{"compound": "perovskite CaTcO3", "method": "r2SCAN meta-GGA", "minimum Tc–O interatomic distance [Å]": 2.00, "minimum Ca–O interatomic distance [Å]": 2.31}
{"compound": "cryolite-type Na3CrF6", "method": "r²SCAN+U", "minimum Cr–F interatomic distance [Å]": 1.91, "minimum Na–F interatomic distance [Å]": 2.21}
{"compound": "Cu2CoO3", "space_group": "Pmmn", "method": "r²SCAN+U", "minimum Cu–O interatomic distance [Å]": 1.91, "minimum Co–O interatomic distance [Å]": 2.03}
{"compound": "D019 Mn3Sn", "method": "r2SCAN meta-GGA", "minimum Mn–Mn interatomic distance [Å]": 2.79, "minimum Mn–Sn interatomic distance [Å]": 2.87}